HISS+SOC gives the (100) surface of Li2SrSnSe4 [I-42m] (7.0 Å film) a theoretical min. direct gap of 3.470 eV.
PET-OMat-S (machine-learned potential) predicts that MgLaRhSi2 [I-4m2] has an elastic tensor component C44 of 72.73 GPa, a Hill-averaged Poisson ratio of 0.270, a polycrystalline longitudinal sound velocity of 5.591 km s⁻¹, an isotropic aggregate VS of 3.138 km s⁻¹ and an elastic Debye temperature θD of 389.8 K.
LDA predicts that the (100) Rb₂NiSb₂ surface [No. 63] (d_slab = 7.3 Å) has a valence band maximum below the vacuum level of 2.5 eV.
rSCAN predicts that CsPO₂H₂ [No. 62] (remark: doubtful: it includes the strain energy of another functional's geometry) has an E_form of -1.5 eV per atom.
LDA predicts that Cs2SrSn2S4 [C2/m] has a bulk elastic modulus of 29 GPa.
SevenNet-l3i5 (machine-learned potential) gives Co substituting for Ni in Rh2PtNi [P4/mmm] (1 in 8) a substitution energy E_sub of 0.0 eV.
PET-OMat-S+D3(BJ) (machine-learned potential) predicts that a neutral Ga vacancy (site 5 of 8) in Ga₈PAs₄Sb₃ [No. 160] (48 atoms per supercell, pure elements as reference) has a defect formation energy of 1.1 eV.
r²SCAN gives the (010) surface of BaCaCdPAs [Cmc21] (8.6 Å film) a mean NN distance of 2.803 angstrom, a film thickness (nucleus to nucleus) of 6.621 angstrom and a minimum distance between any two atoms of 2.543 angstrom.